Task: estimate the r2SCAN+rVV10 result for the etch step (*Ge)2(*SiH)GeH + HCl(g) → (*Ge)2(*SiH)GeCl + H2(g) (HCl replacing H) on 2×1-reconstructed Si0.5Ge0.5(100) surface, one H per dimer atom (1.22 nm² cell) (remark: not checked against measurements; one random arrangement of the alloy).
Answer: adsorption energy before reaction (negative if bound) -0.20 eV, reaction energy (from the separated reactants to the separated products) -0.70 eV, reaction energy (from the separated reactants to the adsorbed products, before desorption) -0.74 eV and desorption energy of the gaseous product 0.04 eV

Task: estimate the r2SCAN+rVV10 result for one Ne atom in amorphous SiO2 (at one cell's bottleneck, in a ring of 9 Si and 9 O atoms, centred 2.62 Å from the nearest atom of the undisturbed glass, closest contact Ne to O 2.69 Å, at the transition state) (remark: a learned potential made the glass).
Answer: Bader charge of Ne -0.02 e, largest displacement of an atom of the glass 0.08 Å and strain energy of the glass 0.01 eV

Task: estimate the ωB97M-V/SMD//B3LYP-D4 result for the Si–N bond-breaking reaction between H3PO4 and Si(OH)2F-NHSiH3 (silicon nitride in the cluster approximation) under aqueous conditions (3 further explicit waters, etchant at 1 mol/L, associative path) (remark: this method missed its lab check; the change with temperature is unreliable; ωB97M-V's Si-N barriers are far below those from measured etch rates).
Answer: Gibbs energy barrier at 80 °C (largest rise from the reactants or any minimum reached first) 49.2 kJ/mol, log10 of the Eyring rate per bond in s⁻¹ (80 °C, 1 mol/L of etchant) 5.6, Gibbs energy barrier at 160 °C (largest rise from the reactants or any minimum reached first) 68.1 kJ/mol and log10 of the Eyring rate per bond in s⁻¹ (160 °C, 1 mol/L of etchant) 4.7

Task: estimate the HSE06 hybrid DFT result for the H_i-Ge_Al complex in α-alumina (in its lowest form at each charge) (remark: not checked against measurements).
Answer: change in formation energy at a hydrostatic volume change of -1.5% (charge 0) 154 meV, change in formation energy at a hydrostatic volume change of +1.5% (charge 0) -156 meV, change in formation energy at -2% biaxial strain in the (001) plane (charge 0) 620 meV, change in formation energy at +2% biaxial strain in the (001) plane (charge 0) -613 meV, change in formation energy at -1% strain under uniaxial stress along [100] (charge 0) 105 meV and change in formation energy at +1% strain under uniaxial stress along [100] (charge 0) -112 meV

Q: What does r2SCAN meta-GGA give for an In atom (bonded to 5 O; 3.38 Å from the defect) at an O vacancy holding one H (charge +1; as H on metal; the missing O was bonded to 2 In and 1 Ga; nearest metals Ga at 1.8 Å, In at 2.3 Å, In at 2.4 Å, Ga at 3.3 Å and Zn at 3.4 Å) in amorphous InGaZnO4 of low density (4.75 g/cm³) (remark: such values missed their lab check, which had only other elements; a learned potential made the glass)?
A: The quadrupole coupling C_Q of ¹¹⁵In is 162 MHz and the field-gradient asymmetry η is 0.80.

Task: estimate the HSE06 hybrid DFT result for a Si_N center in wurtzite aluminum nitride (space group P6_3mc) (net spin 0 μB at charge +5 and 1 μB at charge +4, in a metastable form at charge +4) (remark: the same atoms are lower as another defect; it has rearranged away from the named sites; one charge is never the lowest (negative U); an unsure charge correction; the carrier changes its orbital on the way; one vibration describes it poorly; such barriers missed their lab check, and real ones can be far lower).
Answer: classical capture barrier from the configuration-coordinate curves (hole capture at charge +4) 0.01 eV and Marcus capture barrier (hole capture at charge +4) 0.01 eV

Task: estimate the HSE06 on r2SCAN geometries result for a Zn atom (bonded to 4 O at 1.96 to 2.02 Å) in amorphous indium gallium zinc oxide with an atomic ratio of In:Ga:Zn = 3:1:2 (defect-free, quenched sample 1) (remark: such values missed their lab check; a learned potential made the glass).
Answer: quadrupole coupling C_Q of ⁶⁷Zn -8.1 MHz

Q: What does HSE06 hybrid DFT give for wurtzite-type AlN with strontium substituted on 12.5% and titanium on 12.5% of the cation sites (stress-free, one quasi-random Al36Sr6Ti6N48 cell)?
A: The static permittivity perpendicular to c (at fixed strain) is 10.06 and the static permittivity along c (at fixed strain) is 11.77.

Q: What does PBEsol on HSE06 geometries give for the V_O-Cl_O complex in baddeleyite (zirconia) (charge -2, spin 1/2, on the O site with 4 Zr at a mean 2.21 Å and the O site with 3 Zr at a mean 2.09 Å, about C1 symmetry, nucleus: Zr with 7 O at 2.05 to 2.40 Å, 5.65 Å from the atom with the most spin) (remark: hardly checked against measurements for such a metal; the orbital term is left out, and may be large; the isotropic part lacks core polarization)?
A: The axial ⁹¹Zr hyperfine coupling b (A∥ = a + 2b) is 0.36 MHz.

Q: What does ωB97M-V/SMD//B3LYP-D4 give for the first intermediate in the aqueous cleavage of the Si-O bond of Si(OSiH3)2(OH)-OSiH3 (a cluster model of SiO2) by two HF (3 further explicit waters, etchant at 1 mol/L, its parts already together, associative path; at this point: adduct)?
A: The Si-O Wiberg bond order (bond to the leaving group) is 0.52, the intrinsic atomic orbital charge on the central Si is 1.90 e, the intrinsic atomic orbital charge on the leaving O is -0.98 e and the Si-F Wiberg bond order (new bond) is 0.47.

Task: estimate the ωB97M-V/SMD//B3LYP-D4 result for the Si–H bond-breaking reaction of the model silicon cluster Si(SiH3)2F-H with OH⁻ in water (3 further explicit waters, etchant at 1 mol/L, associative path) (remark: this method missed its lab check).
Answer: gas-phase electronic part of the Gibbs energy barrier at 25 °C 42.5 kJ/mol, continuum solvation part of the Gibbs energy barrier at 25 °C 20.8 kJ/mol, zero-point part of the Gibbs energy barrier at 25 °C -14.2 kJ/mol, thermal enthalpy part of the Gibbs energy barrier at 25 °C -3.7 kJ/mol and entropic (-TΔS) part of the Gibbs energy barrier at 25 °C 7.2 kJ/mol

Task: estimate the DFT-LDA result for Pca2₁ Hf0.5Zr0.5O2 with 3.12% Be on cation sites, compensated by vacancies on 1.56% of O sites (stress-free, one quasi-random Zr16Hf15BeO63 cell).
Answer: mean static permittivity (at fixed strain) 22.5, static permittivity along the long axis a (at fixed strain) 19.6, static permittivity along b (at fixed strain) 24.4 and static permittivity along the polar axis c (at fixed strain) 23.6

Task: estimate the LAK on r2SCAN geometries result for an O atom (bonded to 1 In, 1 Ga and 1 Zn; 3.07 Å from the defect) at an O vacancy (charge 0; the missing O was bonded to 1 In, 1 Ga and 2 Zn; nearest metals Ga at 1.7 Å, In at 1.8 Å, Zn at 1.9 Å, Zn at 2.8 Å and Zn at 2.9 Å) in amorphous indium gallium zinc oxide with an atomic ratio of In:Ga:Zn = 5:1:6 (remark: such values missed their lab check; a learned potential made the glass).
Answer: quadrupole coupling C_Q of ¹⁷O 4.16 MHz

Task: estimate the scalar-relativistic PBE0 result for the Cl + Rh system (two neutral atoms in free space) (lowest electronic state found, classical scattering by the repulsive part of the potential, by centre-of-mass energy) (remark: not checked against measurements).
Answer: momentum-transfer cross section (at 100 eV) 3.69 Å², momentum-transfer cross section (at 300 eV) 2.34 Å², momentum-transfer cross section (at 1000 eV) 1.25 Å² and momentum-transfer cross section (at 3000 eV) 0.608 Å²

Task: estimate the r2SCAN+rVV10 result for Co-substituted m-phase ZrO2 (P21/c) with a Co cation fraction of 3.12% and a compensating O-vacancy fraction of 1.56% (stress-free, one quasi-random Zr31CoO63 cell).
Answer: density 5.775 g/cm³ and effective polar phonon frequency 348 cm-1

Task: estimate the scalar-relativistic ωB97M-V result for the Cu + As system (two neutral atoms in free space) (lowest electronic state found, spin-unrestricted) (remark: unlike r2SCAN's).
Answer: net number of unpaired spins (0.45 Å apart) 2

Task: estimate the r2SCAN+rVV10 result for rhenium cluster (n = 2) on a monolayer WSe2 support (remark: this method missed its lab check; reactions weren't searched for, so a lower one may exist).
Answer: energy of a form that breaks surface bonds, relative to the lowest intact form -3.27 eV

Q: What does ωB97M-V//ωB97X-D3(BJ) give for the gas-phase dissociative electron attachment e⁻ + Zn(OEt)2 → Zn(OEt) + OEt⁻ (remark: not checked against measurements)?
A: The thermochemical threshold energy at 0 K is 1.97 eV.

Task: estimate the DFT (PBEsol) result for the band of the bend of OH bonded to Hf (the higher in wavenumber of 2 such; one mode per cell) at the reacting site after the step O-H* + HfI4 → O-HfI3* + HI on hydroxylated monoclinic HfO2(-111), with 2.3 terminal OH and 2.3 bridging OH per nm² (1.3 nm² cell) (remark: not checked against measurements; the product may have lower forms; rough, from few k-points).
Answer: infrared intensity (per cell, summed over both in-plane directions) 180 km/mol

Q: What does r2SCAN-D4//PBE0-D3(BJ) give for the gas-phase reaction Ba(MeCp)2 → Ba(MeCp) + MeCp (remark: not checked against measurements)?
A: The bond dissociation enthalpy at 298 K is 344.5 kJ/mol.

Q: What does rev-vdW-DF2 give for solid Ti(C12H23P)2Cl4 (C12H23P has SMILES C1CCC(PC2CCCCC2)CC1) (molecular crystal, space group P21/c, 2 formula units per primitive cell)?
A: The density is 1.377 g/cm³ and the lattice constant along the unique axis is 10.100 Å.

Q: What does r2SCAN+rVV10 with HSE06 band edges give for interstitial Cr in 3R-MoS2 (space group R3m) (remark: a lower state may be missing; a charge may not be stable)?
A: The zero phonon line (electron capture at charge +2) is 1.19 eV, the relaxation energy (electron capture at charge +2) is 0.04 eV and the emission width at 300 K (electron capture at charge +2) is 0.11 eV.

Task: estimate the RPBE on rescaled r2SCAN geometries result for an O_i center in purple plague (AuAl2) (space group Fm-3m) (most stable site, O next to 2 Al, O taken from H2O with release of H2) (remark: not checked against measurements).
Answer: solution energy (without zero-point energy) 0.97 eV and solution energy (with zero-point energy from r2SCAN) 0.76 eV

Q: What does rev-vdW-DF2 give for the reaction ScCp2Cl(g) + 2 [Al(N(CH3)2)3]2(g) → Al3Sc(s) + AlCl(g) + 12 CH3NCH2(g) + 5 C2H2(g) + 6 H2(g) (remark: this method missed its lab check, putting depositions too far uphill)?
A: The electronic reaction energy is 34.52 eV, the reaction free energy with each gas at 1 bar (200 °C) is 15.82 eV, the reaction free energy with each gas at 1 bar (300 °C) is 12.50 eV and the reaction free energy with each gas at 1 bar (400 °C) is 9.17 eV.